Within RPBE on r²SCAN+rVV10 geometries, a shorted capacitor of polar (Pca21) HfO2 (001) between Co-ended CoSi2(001) electrodes (8 cation planes thick, fluorite-type CoSi2 strained to fit the film, abrupt single-domain model, polarization counted from cubic fluorite) (remark: not checked against measurements; the electrode is strained by up to 5.6%) is found to have an out-of-plane internal field E_int in the film (positive if parallel to the polarization) of 8.9 MV/cm.
a ferroelectric o-phase (Pca21) Hf0.5Zr0.5O2 (001) layer between two grounded W (110) contacts (8 cation planes thick, ordered alloy, bcc W strained to fit the film, abrupt single-domain model, polarization counted from cubic fluorite, with 1/2 O removed and 1/2 F added for each outermost cation at its top interface, polarized away from the top interface) was studied in LDA on r²SCAN+rVV10 geometries (remark: not checked against measurements), where its out-of-plane internal field E_int in the film (positive if parallel to the polarization) equals 3.7 MV/cm.
Within PBEsol on r²SCAN+rVV10 geometries, a polar Pca2_1 Hf0.5Zr0.5O2(001) slab between the Ti faces of two TiN(111) electrodes shorted together (8-cation-layer single-domain film, chemically ordered alloy, rock-salt TiN electrodes strained to match it, abrupt interfaces, polarization relative to cubic fluorite, O-enriched top interface (1/2 atom added per outermost cation), polarized toward the bottom electrode) (remark: not checked against measurements; the film became distorted at an interface) is found to have an out-of-plane internal field E_int in the film (positive if parallel to the polarization) of -1.9 MV/cm.
Within LDA on r²SCAN+rVV10 geometries, a polar Pca2_1 ZrO2(001) slab between the N faces of two TiN(111) electrodes shorted together (t_FE = 8 cation layers, B1-TiN strained to the FE lattice, abrupt monodomain model, P vs. cubic fluorite) (remark: not checked against measurements; an electrode reconstructed) is found to have an out-of-plane internal field E_int in the film (positive if parallel to the polarization) of 8.8 MV/cm.
a RuO2(100)(O-terminated)/HfO2(001)/RuO2(100)(O-terminated) supercell in short circuit, with HfO2 in the monoclinic P21/c phase (8 cation planes thick, clamped to the polar phase's lattice, twofold axis a along the polar phase's long axis, rutile RuO2 strained to fit the film, single domain) was studied in r²SCAN+rVV10 (remark: not checked against measurements; an electrode reconstructed; an interface reacted), where its OOP electric field magnitude in the film equals 0.0 MV/cm.
Within RPBE on r²SCAN+rVV10 geometries, a T-phase (P4mm) PbTiO3 (001) layer between two grounded Cu (001) contacts (N = 17 cation planes, TiO2-ended film, epitaxially strained fcc Cu electrodes, abrupt interfaces, one polar domain) (remark: not checked against measurements; the electrode is strained by up to 8.7%; carriers spilled into the film in r2SCAN+rVV10, so barriers and fields reflect a pinned band edge, not the interface) is found to have an out-of-plane internal field E_int in the film (positive if parallel to the polarization) of -2.9 MV/cm.
Within LDA on r²SCAN+rVV10 geometries, a shorted capacitor of tetragonal (P4mm) PbTiO3 (001) on SrO-ended SrRuO3(001) and under Au(001) (17 cation planes thick, ending in TiO2, cubic perovskite SrRuO3 and fcc Au strained to fit the film, abrupt single-domain model, polarized away from the top interface) (remark: not checked against measurements; the top electrode is strained by up to 5.7%; sensitive to the k-mesh; carriers spilled into the film in r2SCAN+rVV10, so barriers and fields reflect a pinned band edge, not the interface) is found to have an out-of-plane internal field E_int in the film (positive if parallel to the polarization) of -3.3 MV/cm.
Within RPBE on r²SCAN+rVV10 geometries, a wurtzite Al0.75Y0.25N(0001) thin-film capacitor with its top and bottom W(110) electrodes shorted together (8-cation-plane film, ordering with zigzag chains of the rarer cation, bcc W electrodes strained to the film lattice, single-domain polarization) (remark: not checked against measurements; the electrode is strained by up to 5.4%; an interface reacted) is found to have an out-of-plane internal field E_int in the film (positive if parallel to the polarization) of 4.5 MV/cm.
a polar o-phase (Pca21) Hf0.5Zr0.5O2 (111) layer between two grounded Pt (111) contacts (6 cation planes thick, ordered alloy, fcc Pt strained to fit the film, abrupt single-domain model, polarization counted from cubic fluorite, with Al in place of all the outermost cations and 1/2 O removed for each outermost cation at its top interface, polarized away from the top interface) was studied in RPBE on r²SCAN+rVV10 geometries (remark: not checked against measurements; an electrode reconstructed), where its out-of-plane internal field E_int in the film (positive if parallel to the polarization) equals -0.5 MV/cm.
Within LDA on r²SCAN+rVV10 geometries, a wurtzite AlN(0001) thin-film capacitor with its top and bottom Ag(001) electrodes shorted together (film thickness 8 cation planes, face-centered cubic silver strained in-plane to match the film, atomically sharp interfaces, single-domain state) (remark: not checked against measurements; the electrode is strained by up to 7.0%; an electrode reconstructed) is found to have an out-of-plane internal field E_int in the film (positive if parallel to the polarization) of -8.0 MV/cm.
a shorted NbN/Hf0.5Zr0.5O2/NbN ferroelectric capacitor (Pca21 film, all layers (001)-oriented) (single-domain ordered-alloy slab with 8 cation planes, rock-salt-structured NbN strained to match it, abrupt contacts, P = 0 for cubic fluorite) was studied in TASK on r²SCAN+rVV10 geometries (remark: not checked against measurements; the electrode is strained by up to 6.6%; the film became distorted at an interface), where its out-of-plane internal field E_int in the film (positive if parallel to the polarization) equals -7.0 MV/cm.
Within r²SCAN+rVV10, a shorted capacitor of tetragonal (P4mm) BaTiO3 (001) between Pt(001) electrodes (17 cation planes thick, ending in TiO2, fcc Pt strained to fit the film, abrupt single-domain model, with Hf in place of all the outermost cations at its top interface, polarized toward the top interface) (remark: not checked against measurements) is found to have an out-of-plane internal field E_int in the film (positive if parallel to the polarization) of 0.8 MV/cm.
Within TASK on r²SCAN+rVV10 geometries, a shorted capacitor of polar (Pca21) HfO2 (001) between Si-ended WSi2(001) electrodes (8 cation planes thick, tetragonal WSi2 strained to fit the film, abrupt single-domain model, polarization counted from cubic fluorite) (remark: not checked against measurements) is found to have an out-of-plane internal field E_int in the film (positive if parallel to the polarization) of 6.2 MV/cm.
a polar Pca2_1 Hf0.5Zr0.5O2(001) slab between the O faces of two RuO2(100) electrodes shorted together (8 cation planes thick, ordered alloy, rutile RuO2 strained to fit the film, abrupt single-domain model, polarization counted from cubic fluorite, with 1/2 O added for each outermost cation at its top interface, polarized away from the top interface) was studied in LDA on r²SCAN+rVV10 geometries (remark: not checked against measurements; sensitive to spin; the film became distorted at an interface), where its out-of-plane internal field E_int in the film (positive if parallel to the polarization) equals -9.7 MV/cm.
Within TASK on r²SCAN+rVV10 geometries, a shorted capacitor of polar (Pca21) ZrO2 (111) between Ru(0001) electrodes (6 cation planes thick, hcp Ru strained to fit the film, abrupt single-domain model, polarization counted from cubic fluorite, with 1/2 N added for each outermost cation at its top interface, polarized away from the top interface) (remark: not checked against measurements) is found to have an out-of-plane internal field E_int in the film (positive if parallel to the polarization) of -0.3 MV/cm.
Within r²SCAN+rVV10, a wurtzite Al0.67Sc0.33N(0001) thin-film capacitor with its top and bottom Mo(110) electrodes shorted together (8 cation planes thick, ordered alloy with zigzag chains of the rarer cation, bcc Mo strained to fit the film, single domain, with In in place of all the outermost cations at its top interface, polarized toward the top interface) (remark: not checked against measurements; an interface reacted) is found to have an out-of-plane internal field E_int in the film (positive if parallel to the polarization) of 1.3 MV/cm.
Within r²SCAN+rVV10, a ferroelectric o-phase (Pca21) Hf0.5Zr0.5O2 (111) layer between two grounded Ru (0001) contacts (6 cation planes thick, ordered alloy, hcp Ru strained to fit the film, abrupt single-domain model, polarization counted from cubic fluorite, with Sn in place of all the outermost cations at its top interface, polarized toward the top interface) (remark: not checked against measurements) is found to have an out-of-plane internal field E_int in the film (positive if parallel to the polarization) of 2.0 MV/cm.
a shorted capacitor of tetragonal (P4mm) PbZr0.5Ti0.5O3 (001) between Ni-ended NiAl(001) electrodes (16 cation planes thick, ending in (Zr,Ti)O2 below and PbO above, ordered alloy, CsCl-type NiAl strained to fit the film, abrupt single-domain model, polarized toward the top interface) was studied in r²SCAN+rVV10 (remark: not checked against measurements), where its out-of-plane internal field E_int in the film (positive if parallel to the polarization) equals -2.1 MV/cm.
a ferroelectric o-phase (Pca21) Hf0.5Zr0.5O2 (001) layer between two grounded Mo (110) contacts (8 cation planes, ordered alloy, strained bcc Mo (film lattice), abrupt monodomain, P vs cubic fluorite, top interface with 100% Ta outermost cations and +1/2 O per outermost cation, P away from the top interface) was studied in TASK on r²SCAN+rVV10 geometries (remark: not checked against measurements), where its out-of-plane internal field E_int in the film (positive if parallel to the polarization) equals -3.9 MV/cm.
Within LDA on r²SCAN+rVV10 geometries, a ferroelectric o-phase (Pca21) ZrO2 (001) layer between two grounded Mo (110) contacts (8 cation planes thick, bcc Mo strained to fit the film, abrupt single-domain model, polarization counted from cubic fluorite, with 1/2 O removed for each outermost cation at its top interface, polarized away from the top interface) (remark: not checked against measurements) is found to have an out-of-plane internal field E_int in the film (positive if parallel to the polarization) of 0.3 MV/cm.
a T-phase (P4mm) PbZr0.5Ti0.5O3 (001) layer between two grounded Rh (001) contacts (N = 17 cation layers, PbO terminating layer, chemically ordered alloy, fcc Rh in-plane strained to the film, one domain) was studied in LDA on r²SCAN+rVV10 geometries (remark: not checked against measurements; the electrode is strained by up to 6.0%; an interface reacted), where its out-of-plane internal field E_int in the film (positive if parallel to the polarization) equals 0.1 MV/cm.
Within TASK on r²SCAN+rVV10 geometries, a shorted capacitor of polar (Pca21) Hf0.5Zr0.5O2 (001) between HfN(110) electrodes (8 cation planes thick, ordered alloy, rock-salt HfN strained to fit the film, abrupt single-domain model, polarization counted from cubic fluorite) (remark: not checked against measurements; the electrode is strained by up to 5.1%) is found to have an out-of-plane internal field E_int in the film (positive if parallel to the polarization) of -3.5 MV/cm.
a short-circuited CoSi2(001)/Hf0.5Zr0.5O2(001)/CoSi2(001) capacitor with a ferroelectric Pca2_1 film and Si-terminated electrodes (8 cation planes thick, ordered alloy, fluorite-type CoSi2 strained to fit the film, abrupt single-domain model, polarization counted from cubic fluorite, with 1/2 F added for each outermost cation at its top interface, polarized toward the top interface) was studied in LDA on r²SCAN+rVV10 geometries (remark: not checked against measurements; the electrode is strained by up to 5.1%), where its out-of-plane internal field E_int in the film (positive if parallel to the polarization) equals 0.2 MV/cm.
t-Hf0.5Zr0.5O2(100) (space group P42/nmc) between Ta-terminated TaN(111) electrodes in short circuit (8 cation planes thick, ordered alloy, clamped to the polar phase's lattice, pseudocubic indices, fourfold axis in the plane along the polar phase's long axis, rock-salt TaN strained to fit the film, abrupt single-domain model) was studied in RPBE on r²SCAN+rVV10 geometries (remark: not checked against measurements; some inner layers became distorted; an electrode reconstructed; rough, as the potential in the film isn't linear), where its OOP electric field magnitude in the film equals 0.4 MV/cm.
Within r²SCAN+rVV10, a shorted capacitor of polar (Pca21) Hf0.5Zr0.5O2 (001) on Ti-ended TiN(111) and under Ir(111) (8 cation planes thick, ordered alloy, rock-salt TiN and fcc Ir strained to fit the film, abrupt single-domain model, polarization counted from cubic fluorite, polarized toward the top interface) (remark: not checked against measurements; the top electrode is strained by up to 6.9%) is found to have an out-of-plane internal field E_int in the film (positive if parallel to the polarization) of 10.2 MV/cm.
a polar Pca2_1 HfO2(001) slab between the Ti faces of two TiN(111) electrodes shorted together (8 cation planes thick, rock-salt TiN strained to fit the film, abrupt single-domain model, polarization counted from cubic fluorite, with 1/2 F added for each outermost cation at its top interface, polarized away from the top interface) was studied in LDA on r²SCAN+rVV10 geometries (remark: not checked against measurements), where its out-of-plane internal field E_int in the film (positive if parallel to the polarization) equals -0.2 MV/cm.
an IrAl(110)/FE-Hf0.5Zr0.5O2(001) (Pca2_1)/IrAl(110) junction at zero bias (short circuit) (t_FE = 8 cation layers, ordered alloy, IrAl (CsCl type) strained to match the FE, single domain, abrupt electrode/FE interfaces, P = 0 for cubic fluorite) was studied in PBEsol on r²SCAN+rVV10 geometries (remark: not checked against measurements), where its out-of-plane internal field E_int in the film (positive if parallel to the polarization) equals 1.6 MV/cm.
a shorted capacitor of wurtzite Al0.67Sc0.33N (0001) between Ti-ended TiN(111) electrodes (8 cation planes thick, ordered alloy with zigzag chains of the rarer cation, rock-salt TiN strained to fit the film, abrupt single-domain model, with Ta in place of the metal of the electrode's first plane at its top interface, polarized toward the top interface) was studied in r²SCAN+rVV10 (remark: not checked against measurements; the electrode is strained by up to 5.6%), where its out-of-plane internal field E_int in the film (positive if parallel to the polarization) equals 5.0 MV/cm.
Within LDA on r²SCAN+rVV10 geometries, a slab of hexagonal wurtzite ZnO(0001) in contact on both sides with the (0001) surface of short-circuited titanium electrodes (thickness 8 cation planes, hcp Ti electrodes strained to the film's lattice, monodomain) (remark: not checked against measurements; an electrode reconstructed; an interface reacted; carriers spilled into the film in r2SCAN+rVV10, so barriers and fields reflect a pinned band edge, not the interface) is found to have an out-of-plane internal field E_int in the film (positive if parallel to the polarization) of 2.8 MV/cm.